| formula | system | functional | remark | result |
|---|---|---|---|---|
| the aqueous cleavage of the Si-N bond of SiF3-N(SiH3)2 (a cluster model of silicon nitride) by water | 2 further explicit waters, in pure water, associative path | r2SCAN-D4/SMD//B3LYP-D4 | this method missed its lab check; ωB97M-V's Si-N barriers are far below those from measured etch rates | ΔG‡(25 °C, largest rise from reactants or any earlier minimum) 36.7 kJ mol⁻¹; log10 k (Eyring, per bond, k in s⁻¹, 25 °C, pure water) 6.4 |
| the aqueous cleavage of the Si-O bond of Si(OH)3-OGe(OH)3 (a cluster model of SiGe's oxide) by HF with HCl | 3 further explicit waters, etchant at 1 mol/L, its parts already together, associative path | PBE0-D3(BJ)/SMD//B3LYP-D4 | this method missed its lab check | ΔG‡(25 °C, largest rise from reactants or any earlier minimum) 55.2 kJ mol⁻¹; common logarithm of the transition-state theory (TST) rate per bond per second with 1 molar pre-associated etchant at 25 °C 3.1 |
| cleavage of the In–As bond by HF in water for the In(OH)₂(H₂O)-AsH₂ cluster model of InAs | 1 additional explicit water molecule(s), 1 M etchant, pathway starting with coordination of the new group to the metal | r2SCAN-D4/SMD//B3LYP-D4 | this method missed its lab check; the metal has fewer neighbors than in many solids, so may react far more easily than its film; the metal may hold too few waters; ωB97M-V's barriers on metals are below measured ones | ΔG‡(25 °C, largest rise from reactants or any earlier minimum) 93.2 kJ mol⁻¹; decadic logarithm of the Eyring–Polanyi rate per bond in s⁻¹ at 25 °C with etchant at 1 mol dm⁻³ -3.5 |
| Si–O bond cleavage in Si(OH)₃-OSi(OSiH₃)₃ (a cluster model of SiO₂) by HF together with H₃O⁺ in aqueous solution | 3 extra explicit H2O, [preassociated etchant] = 1 M, associative alternative to the lowest-energy path found | LC-ωPBE-D3(BJ)/SMD//B3LYP-D4 | this method missed its lab check | ΔG‡(25 °C, largest rise from reactants or any earlier minimum) 63.8 kJ mol⁻¹ |
| aqueous cleavage of the B-O bond of BF2-OSi(OH)3 (a cluster model of borosilicate glass) by F⁻ with NH4⁺ | associative route in 1 M pre-associated etchant with 3 extra explicit solvent waters | PBE0-D3(BJ)/SMD//B3LYP-D4 | this method missed its lab check | Gibbs free energy barrier at 25 °C (largest rise from the reactants or any preceding minimum, including off-path minima) 103.5 kJ mol⁻¹; common logarithm of the transition-state theory (TST) rate per bond per second with 1 molar pre-associated etchant at 25 °C -5.3 |
| Si-O bond cleavage in Si(C(CH₃)₃)(OH)₂-OSiH₃ by H₃PO₄ in aqueous solution (low-k film or silane monolayer cluster model) | 3 extra explicit H2O, [etchant] = 1 M, associative alternative to the lowest pathway found | ωB97M-V/SMD//B3LYP-D4 | this method missed its lab check | ΔG‡(25 °C, largest rise from reactants or any earlier minimum) 100.6 kJ mol⁻¹ |
| aqueous oxidation of the Ge-Ge bond of Ge(OGeH3)(GeH3)2-GeH3 (a cluster model of germanium under its native oxide) by H2O2 | microsolvated by 3 additional H2O, etchant at 1 M, multistep oxidative route, not the lowest identified | ωB97M-V/C-PCM//B3LYP-D4 | this method missed its lab check; ωB97M-V's barriers for Ge and SiGe are far above those from measured etch rates | ΔG‡(25 °C, largest rise from reactants or any earlier minimum) 154.7 kJ mol⁻¹ |
| reaction SiF₃-OSn(OH)₃ + OH⁻ (aqueous Si–O cleavage, Sn silicate cluster model) | 3 extra explicit H2O, [etchant] = 1 M, associative alternative to the lowest pathway found | ωB97M-V/C-PCM//B3LYP-D4 | this method missed its lab check; the metal has fewer neighbors than in many solids, so may react far more easily than its film; the metal may hold too few waters; forms with a further bridge, which can be much lower, were left out | ΔG‡(25 °C, largest rise from reactants or any earlier minimum) 40.0 kJ mol⁻¹ |
| OH⁻ + N(CH₃)₄⁺ cleavage of Si(OH)₃-H at its Si-H bond in water | 3 extra explicit H2O, [preassociated etchant] = 1 M, associative alternative to the lowest-energy path found | ωB97M-V/SMD//B3LYP-D4 | this method missed its lab check | ΔG‡(25 °C, largest rise from reactants or any earlier minimum) 53.8 kJ mol⁻¹ |
| Si-N scission by HO₂⁻(aq) (no O-O scission in the anion, SiCN modeled as the cluster Si(CH₃)(NH₂)₂-NHSiH₃) | 3 additional explicit water molecules, 1 M etchant, associative mechanism | r2SCAN-D4/SMD//B3LYP-D4 | this method missed its lab check; ωB97M-V's Si-N barriers are far below those from measured etch rates | ΔG‡(25 °C, largest rise from reactants or any earlier minimum) 59.8 kJ mol⁻¹; decadic logarithm of the Eyring–Polanyi rate per bond in s⁻¹ at 25 °C with etchant at 1 mol dm⁻³ 2.3 |
| the aqueous cleavage of the Si-H bond of Si(SiH3)3-H (a cluster model of silicon) by OH⁻ | no further explicit waters, etchant at 1 mol/L, associative path | PBE0-D3(BJ)/SMD//B3LYP-D4 | this method missed its lab check; with so few waters the barrier may be far off | ΔG‡(25 °C, largest rise from reactants or any earlier minimum) 45.0 kJ mol⁻¹; decadic logarithm of the Eyring–Polanyi rate per bond in s⁻¹ at 25 °C with etchant at 1 mol dm⁻³ 4.9 |
| wet-chemical oxidation of the silicon–germanium bond in Si(GeH₃)(OH)F–GeH₃ (SiGe cluster model) by aqueous peracetic acid | microsolvated by 3 additional H2O, etchant at 1 M, multistep oxidative route, not the lowest identified | r2SCAN-D4/SMD//B3LYP-D4 | this method missed its lab check; ωB97M-V's barriers for Ge and SiGe are far above those from measured etch rates | ΔG‡(25 °C, largest rise from reactants or any earlier minimum) 35.2 kJ mol⁻¹ |
| the aqueous cleavage of the Si-Si bond of SiHF-Si on an edge of a ten-atom cage cut from silicon and capped with H, as on a (100) face (a cluster model of silicon) by acid hydrolysis with H3O⁺ | 3 further explicit waters, etchant at 1 mol/L, an alternative to the lowest path found, direct path with no adduct | PBE0-D3(BJ)/SMD//B3LYP-D4 | this method missed its lab check; probably too high, as the hydronium must stay beside the bond | ΔG‡(25 °C, largest rise from reactants or any earlier minimum) 148.7 kJ mol⁻¹ |
| aqueous-phase oxidation of the germanium–silicon bond in GeH₃-SiH₃ (a model cluster for SiGe) using H₂O₂ as the oxidant along with NH₃ | alternative pathway (not the lowest found), one-step oxidation, +3 explicit H2O, 1 M etchant preassociated | ωB97M-V/SMD//B3LYP-D4 | this method missed its lab check; ωB97M-V's barriers for Ge and SiGe are far above those from measured etch rates | ΔG‡(25 °C, largest rise from reactants or any earlier minimum) 88.0 kJ mol⁻¹ |
| H₃PO₄-facilitated water attack on cluster-modeled SiGe (SiH₂(GeH₃)-OH) with Si-O bond rupture in an aqueous medium | 3 additional explicit water molecules, 1 M etchant, associative mechanism | PBE0-D3(BJ)/SMD//B3LYP-D4 | this method missed its lab check | ΔG‡(25 °C, largest rise from reactants or any earlier minimum) 58.6 kJ mol⁻¹; decadic logarithm of the Eyring–Polanyi rate per bond in s⁻¹ at 25 °C with etchant at 1 mol dm⁻³ 2.5 |
| aqueous reaction Si(OH)₃-OH + H₃PO₄ (Si-O bond cleavage) | 4 additional explicit water molecules, 1 M etchant, associative mechanism | r2SCAN-D4/SMD//B3LYP-D4 | this method missed its lab check | ΔG‡(25 °C, largest rise from reactants or any earlier minimum) 58.5 kJ mol⁻¹; decadic logarithm of the Eyring–Polanyi rate per bond in s⁻¹ at 25 °C with etchant at 1 mol dm⁻³ 2.6 |
| cleavage of the Si–Ge bond by HF in water for the Si(GeH₃)(OH)F-GeH₃ cluster model of SiGe | 3 additional explicit water molecules, 1 M etchant, associative mechanism | ωB97M-V/C-PCM//B3LYP-D4 | this method missed its lab check; ωB97M-V's barriers for Ge and SiGe are far above those from measured etch rates | ΔG‡(25 °C, largest rise from reactants or any earlier minimum) 64.5 kJ mol⁻¹; decadic logarithm of the Eyring–Polanyi rate per bond in s⁻¹ at 25 °C with etchant at 1 mol dm⁻³ 1.5 |
| the aqueous cleavage of the Si-Si bond of Si(OH)3-SiH2PH2 (a cluster model of phosphorus-doped silicon) by F⁻ | 3 further explicit waters, etchant at 1 mol/L, an alternative to the lowest path found, associative path | ωB97M-V/C-PCM//B3LYP-D4 | this method missed its lab check | ΔG‡(25 °C, largest rise from reactants or any earlier minimum) 36.2 kJ mol⁻¹ |
| Si–C scission (cluster: Si(CH₃)(OH)₂-CH₃, model for: low-k SiCOH, etchant: aq. F⁻) | 3 additional explicit water molecules, 1 M etchant, associative mechanism | ωB97M-V/SMD//B3LYP-D4 | this method missed its lab check | ΔG‡(25 °C, largest rise from reactants or any earlier minimum) 166.8 kJ mol⁻¹; decadic logarithm of the Eyring–Polanyi rate per bond in s⁻¹ at 25 °C with etchant at 1 mol dm⁻³ -16.4; dilute-limit log k at 25 °C (k = second-order Eyring rate constant per bond in M⁻¹ s⁻¹) -16.4 |
| aqueous cleavage of the Si-N bond of SiCl(OH)2-NHSiH3 (a cluster model of nitride with leftover Cl) by H2PO4⁻ | 3 additional explicit water molecules, 1 M etchant, associative mechanism | ωB97M-V/SMD//B3LYP-D4 | this method missed its lab check; ωB97M-V's Si-N barriers are far below those from measured etch rates | ΔG‡(25 °C, largest rise from reactants or any earlier minimum) 29.6 kJ mol⁻¹; decadic logarithm of the Eyring–Polanyi rate per bond in s⁻¹ at 25 °C with etchant at 1 mol dm⁻³ 7.6; dilute-limit log k at 25 °C (k = second-order Eyring rate constant per bond in M⁻¹ s⁻¹) 7.7 |
| Y–O bond cleavage in Y(OH)F(H₂O)-OY(OH)₂(H₂O) (a cluster model of Y₂O₃) by HF together with H₃O⁺ in aqueous solution | microsolvated by 3 additional H2O, c(preassociated etchant) = 1 mol/L, entering ligand first adds to the metal center | PBE0-D3(BJ)/SMD//B3LYP-D4 | this method missed its lab check; the metal has fewer neighbors than in many solids, so may react far more easily than its film; the metal may hold too few waters; ωB97M-V's barriers on metals are below measured ones; forms with a further bridge, which can be much lower, were left out | ΔG‡(25 °C, largest rise from reactants or any earlier minimum) 35.2 kJ mol⁻¹; common logarithm of the transition-state theory (TST) rate per bond per second with 1 molar pre-associated etchant at 25 °C 6.6 |
| the aqueous cleavage of the Si-Ge bond of Si(GeH3)(OH)2-GeH3 (a cluster model of SiGe) by F⁻ | no further explicit waters, etchant at 1 mol/L, associative path | PBE0-D3(BJ)/SMD//B3LYP-D4 | this method missed its lab check; with so few waters the barrier may be far off; ωB97M-V's barriers for Ge and SiGe are far above those from measured etch rates | ΔG‡(25 °C, largest rise from reactants or any earlier minimum) 27.9 kJ mol⁻¹; decadic logarithm of the Eyring–Polanyi rate per bond in s⁻¹ at 25 °C with etchant at 1 mol dm⁻³ 7.9 |
| the aqueous cleavage of the Si-F bond of Si(SiH3)3-F (a cluster model of silicon after a halogen's etch) by acid hydrolysis with H3O⁺ | 6 further explicit waters, etchant at 1 mol/L, an alternative to the lowest path found, associative path | ωB97M-V/C-PCM//B3LYP-D4 | this method missed its lab check; rough, as a constrained structure stands in for a saddle; probably too high, as the hydronium must stay beside the bond | ΔG‡(25 °C, largest rise from reactants or any earlier minimum) 77.8 kJ mol⁻¹ |
| Si(OH)₃–CH₃ + HF (aqueous Si–C cleavage, low-k organosilicate cluster model) | 2 further explicit waters, etchant at 1 mol/L, a second alternative to the lowest path found, dissociative path | r2SCAN-D4/SMD//B3LYP-D4 | this method missed its lab check; rough, as a constrained structure stands in for a saddle | ΔG‡(25 °C, largest rise from reactants or any earlier minimum) 161.1 kJ mol⁻¹ |
| aqueous cleavage of the Si-Si bond of SiH2(NH2)-SiH3 (a cluster model of silicon-rich nitride) by water | pure water, 3 explicit water molecules added, via the associative pathway | DLPNO-CCSD(T)/CBS//B3LYP-D4 plus ωB97M-V/SMD solvation | this method missed its lab check | ΔG‡(25 °C, largest rise from reactants or any earlier minimum) 84.5 kJ mol⁻¹; log10 k (Eyring, per bond, k in s⁻¹, 25 °C, pure water) -2.0 |
| breaking of the Si–O bond in the SiO₂ model compound SiF₃-OSi(OH)₃ by ethanoic acid under aqueous conditions | 3 extra explicit H2O, [etchant] = 1 M, associative alternative to the lowest pathway found | LC-ωPBE-D3(BJ)/SMD//B3LYP-D4 | this method missed its lab check | ΔG‡(25 °C, largest rise from reactants or any earlier minimum) 58.4 kJ mol⁻¹ |
| the aqueous cleavage of the Si-Cl bond of Si(SiH3)3-Cl (a cluster model of silicon after a halogen's etch) by HF | 4 further explicit waters, etchant at 1 mol/L, associative path | LC-ωPBE-D3(BJ)/SMD//B3LYP-D4 | this method missed its lab check | ΔG‡(25 °C, largest rise from reactants or any earlier minimum) 46.6 kJ mol⁻¹; decadic logarithm of the Eyring–Polanyi rate per bond in s⁻¹ at 25 °C with etchant at 1 mol dm⁻³ 4.6 |
| SiF₃-N(SiH₃)₂ + HF reaction in water (Si–N bond breaking, silicon nitride cluster model) | 2 additional explicit water molecules, 1 M etchant, associative mechanism | r2SCAN-D4/SMD//B3LYP-D4 | this method missed its lab check; ωB97M-V's Si-N barriers are far below those from measured etch rates | ΔG‡(25 °C, largest rise from reactants or any earlier minimum) 26.1 kJ mol⁻¹; decadic logarithm of the Eyring–Polanyi rate per bond in s⁻¹ at 25 °C with etchant at 1 mol dm⁻³ 8.2 |
| cleavage of the Ge–Si bond by HF in water for the GeH₂(SiH₃)-SiH₃ cluster model of SiGe | extra explicit H2O: 6, etchant: 1 mol/L, pathway: direct, no adduct | PBE0-D3(BJ)/SMD//B3LYP-D4 | this method missed its lab check; ωB97M-V's barriers for Ge and SiGe are far above those from measured etch rates | ΔG‡(25 °C, largest rise from reactants or any earlier minimum) 170.9 kJ mol⁻¹; decadic logarithm of the Eyring–Polanyi rate per bond in s⁻¹ at 25 °C with etchant at 1 mol dm⁻³ -17.1 |
| Si–O bond cleavage in Si(OSiH₃)₂(OH)-OSiH₃ (a cluster model of SiO₂) by H₃PO₄ together with H₃O⁺ in aqueous solution | associative route in 1 M pre-associated etchant with 3 extra explicit solvent waters | LC-ωPBE-D3(BJ)/SMD//B3LYP-D4 | this method missed its lab check | ΔG‡(25 °C, largest rise from reactants or any earlier minimum) 74.0 kJ mol⁻¹; common logarithm of the transition-state theory (TST) rate per bond per second with 1 molar pre-associated etchant at 25 °C -0.2 |
| H₃O⁺ attack on SiH(SiH₃)F-SiH₃ (a molecular model of silicon) in water with hydrolysis of the Si–Si bond | 3 additional explicit water molecules, 1 M etchant, associative mechanism | r2SCAN-D4/SMD//B3LYP-D4 | this method missed its lab check; probably too high, as the hydronium must stay beside the bond | ΔG‡(25 °C, largest rise from reactants or any earlier minimum) 150.2 kJ mol⁻¹; decadic logarithm of the Eyring–Polanyi rate per bond in s⁻¹ at 25 °C with etchant at 1 mol dm⁻³ -13.5 |
| the aqueous cleavage of the Si-O bond of SiF3-OSO2OH (a cluster model of SiO2 in sulfuric acid) by water (helped by H3PO4) | 3 further explicit waters, etchant at 1 mol/L, associative path | ωB97M-V/C-PCM//B3LYP-D4 | this method missed its lab check; a lower path may exist | ΔG‡(25 °C, largest rise from reactants or any earlier minimum) 31.5 kJ mol⁻¹ |